DFT results

CaNi4Ge6(001) surface in I-42m, No. 121, d_slab = 8.7 Å by r2SCAN => workfunction 4.52 eV